Calculated properties

| crystal | case | functional | remark | lowest-energy charge state with the Fermi level at the In0.5Ga0.5As valence band edge [e] | equilibrium charge state with E_F at the conduction band edge of In0.5Ga0.5As [e] |
|---|---|---|---|---|---|
| interstitial H near the interface of Al2O3 on As-terminated In0.5Ga0.5As(001) | 5.0 Å into the amorphous Al2O3 from interface 1, the upper As-terminated (001) face of In0.5Ga0.5As against Al2O3, bonded to 1 O at charge +1, bonded to 2 Al at charge -1 | HISS | one site in one model; shallow levels aren't counted; its depth differs with its charge | 1 | -1 |